OFR2 run on Ti15Cd6Bi2As [Fmmm] (remark: doubtful: it includes the strain energy of another functional's geometry) finished: enthalpy of formation = -0.13 eV atom⁻¹
DFT-LDA run on Sc2PbSb [Cmcm] finished: electronic density of states near the Fermi level (within about 0.2 eV) = 0.446 states/eV per atom
rev-vdW-DF2 run on LiCdI3 [#12] finished: average electron effective mass = 0.33 m0
DFT-LDA run on LiCoCl3 [#36], spins ferromagnetic (remark: doubtful: it includes the strain energy of another functional's geometry) finished: enthalpy of formation = -1.13 eV atom⁻¹